formula & space group & theory & lightness in the CIE L*a*b* color space & redness (a*) & CIELAB b* & C* (CIELAB color) \\
\hline
monoclinic Sr₂AuGaN & #11 & r2SCAN & 64 & 8 & 4 & 9 \\